At the r²SCAN ΔSCF on r²SCAN+rVV10 geometries level, an O atom (bonded to S) of intact adsorbed MeSO3H on surface of dried amorphous SiO2, with exposed Si atoms under strain and 1.4 free OH per square nanometre (coverage 0.69 per nm²) (remark: not checked against measurements; one small patch, and a learned potential made the glass; the surface is metastable, as it has a lower form; at best metastable, as a reacted form is lower) shows a core-level O 1s binding-energy shift (relative to O bonded to S in gaseous MeSO3H, 1.43 Å from its heavy neighbour) of 0.51 eV, an initial-state part of the O 1s shift (relative to O bonded to S in gaseous MeSO3H, 1.43 Å from its heavy neighbour) of 1.29 eV and a final-state (screening) part of the O 1s shift (relative to O bonded to S in gaseous MeSO3H, 1.43 Å from its heavy neighbour) of -0.78 eV.

At the LAK ΔSCF on r²SCAN geometries level, an O atom (bonded to 3 Hf at 1.95 to 2.21 Å; 3.3 Å from the defect's centre; 4.3 Å into the amorphous HfO2 from the electrode's outer plane) at Cl on O's site (2.4 Å into the amorphous HfO2 from the electrode's outer plane) in a stack of a-HfO2 and a-SiO2 between two TiN(001) electrodes (+1.7 O/nm²) (remark: atoms' shifts narrowly missed their lab check; one small model of the interface; the stack has a lower, rebuilt form; includes a wider rearrangement of the stack; the shift's zero is unsure by a few tenths of an eV) shows a core-level O 1s binding-energy shift (relative to the mean line 3 to 5.5 Å from the metal in the amorphous HfO2 without the defect) of 0.75 eV.

At the PBEsol ΔSCF on r²SCAN geometries level, a Hf–vacancy defect pair (Hf_Al–V_O) in α-Al2O3 (charge -3, atom: O with 2 Al at 1.74 to 1.80 Å and 1 Hf at 2.17 Å, 2.2 Å from the defect) (remark: such values missed their lab check) shows a core-level O 1s binding-energy shift (relative to the perfect crystal) of -2.34 eV.

At the r²SCAN ΔSCF level, interstitial H next to interstitial H in rhombohedral LaAlO3 (R-3c) (charge 0, atom: O with 2 Al at 1.91 Å and 4 La at 2.45 to 3.10 Å, 2.1 Å from the defect) (remark: such values missed their lab check) shows a core-level O 1s binding-energy shift (relative to the perfect crystal) of -0.22 eV, an initial-state part of the O 1s shift (relative to the perfect crystal) of -0.17 eV and a final-state (screening) part of the O 1s shift (relative to the perfect crystal) of -0.05 eV.

According to PBEsol ΔSCF on HSE06 geometries, an O atom (bonded to 2 Si at 1.62 to 1.69 Å with an angle of 141°; 3.4 Å from the defect's centre; 1.0 Å into the amorphous SiO2 from the Si0.5Ge0.5/SiO2 interface at the channel's upper face) at a Si dangling bond (backed by two Si and one Ge) (charge -1; 0.2 Å into the Si0.5Ge0.5 from the Si0.5Ge0.5/SiO2 interface at the channel's upper face) in a stack of HfO2/SiO2 on Si0.5Ge0.5(001) strained to Si (remark: atoms' shifts narrowly missed their lab check; one small model of the interface; the alloy is an ordered stand-in) has a core-level O 1s binding-energy shift (relative to the mean line inside the amorphous SiO2 on the channel's upper face without the defect) of -1.13 eV, an initial-state part of the O 1s shift (relative to the mean line inside the amorphous SiO2 on the channel's upper face without the defect) of -0.35 eV and a final-state (screening) part of the O 1s shift (relative to the mean line inside the amorphous SiO2 on the channel's upper face without the defect) of -0.78 eV.

According to r²SCAN ΔSCF, an O atom (neighbours Ga at 1.80 Å (which has 4 O), Ga at 1.82 Å (5 O), Zn at 2.09 Å (5 O); 3.04 Å from the defect) at an O vacancy (charge +2; the missing O was bonded to 3 Ga; nearest metals Ga at 2.6 Å, Ga at 2.7 Å, Ga at 2.8 Å, Ga at 3.0 Å and Ga at 3.4 Å) in amorphous oxide of Ga and Zn in the atomic ratio 5:1 (remark: not checked against measurements; a learned potential made the glass; without the cell's charged background, about 0.2 eV higher per unit of positive charge) has a core-level O 1s binding-energy shift (relative to its element's mean in the defect-free film) of -0.53 eV.

At the r²SCAN ΔSCF level, a vacancy of O next to a vacancy of O in cubic Y2O3 (Ia-3) (charge 0, atom: O with 4 Y at 2.27 to 2.30 Å, 2.9 Å from the defect) (remark: such values missed their lab check) shows a core-level O 1s binding-energy shift (relative to the perfect crystal) of -0.04 eV, an initial-state part of the O 1s shift (relative to the perfect crystal) of 0.12 eV and a final-state (screening) part of the O 1s shift (relative to the perfect crystal) of -0.16 eV.

At the r²SCAN ΔSCF level, an O atom (neighbours Ga at 1.83 Å (which has 4 O), Ga at 1.89 Å (5 O), In at 2.14 Å (5 O)) in amorphous oxide of In and Ga in the atomic ratio 1:5 (defect-free, quenched sample 4) (remark: not checked against measurements; a learned potential made the glass) shows a core-level O 1s binding-energy shift (relative to its element's mean in the defect-free film) of -0.10 eV.

At the r²SCAN ΔSCF on r²SCAN+rVV10 geometries level, an O atom (in Cl3MoO; bonded to Mo, and to Ir of the surface) of reacted MoOCl4 (split into Cl3MoO (on Ir and O) and Cl (on Ir)) on Ir(111), with a quarter layer of O in fcc hollows (2×2) (coverage 0.98 per nm²) (remark: not checked against measurements; other products may be lower) shows a core-level O 1s binding-energy shift (relative to O bonded to Mo in gaseous MoOCl4, after adding the adsorbate-free surface's work function) of -3.09 eV, an initial-state part of the O 1s shift (relative to O bonded to Mo in gaseous MoOCl4, after adding the adsorbate-free surface's work function) of -0.37 eV and a final-state (screening) part of the O 1s shift (relative to O bonded to Mo in gaseous MoOCl4, after adding the adsorbate-free surface's work function) of -2.72 eV.

According to HSE06 ΔSCF, an O atom (bonded to 3 Al at 1.70 to 1.87 Å; 2.5 Å from the defect's centre; 3.1 Å into the amorphous Al2O3 from the interface) at an O vacancy (charge 0; 3.5 Å into the amorphous Al2O3 from the interface) in a stack of Al2O3 on Ge(001) (remark: atoms' shifts narrowly missed their lab check; one small model of the interface) has a core-level O 1s binding-energy shift (relative to the mean line inside the amorphous Al2O3 without the defect) of -0.65 eV.

According to HSE06 ΔSCF, an O atom (bonded to 2 Si at 1.60 to 1.63 Å with an angle of 143°; 2.6 Å from the defect's centre; 1.3 Å into the Si0.5Ge0.5 from the interface) at interstitial H (charge +1; 1.8 Å into the Si0.5Ge0.5 from the interface) in a stack of SiO2 on Si0.5Ge0.5(001) biaxially strained to the Si lattice constant (remark: atoms' shifts narrowly missed their lab check; one small model of the interface; the alloy is an ordered stand-in; includes a wider rearrangement of the stack) has a core-level O 1s binding-energy shift (relative to the same atom without the defect) of 0.84 eV.

According to HSE06 ΔSCF on r²SCAN geometries, an O atom (of a hydroxyl; neighbours Zn at 2.02 Å (which has 4 O), In at 2.31 Å (6 O), In at 2.33 Å (6 O); H at 0.968 Å; 0.97 Å from the defect) at an O vacancy holding two H (charge +2; as one H on metal and a hydroxyl; the missing O was bonded to 2 Ga and 1 Zn; nearest metals Ga at 1.8 Å, Zn at 1.9 Å, Ga at 2.8 Å, Ga at 3.2 Å and In at 3.5 Å) in amorphous In-Ga-Zn oxide (In:Ga:Zn = 10:1:1) (remark: a learned potential made the glass; without the cell's charged background, about 0.2 eV higher per unit of positive charge) has a core-level O 1s binding-energy shift (relative to its element's mean in the defect-free film) of 1.82 eV.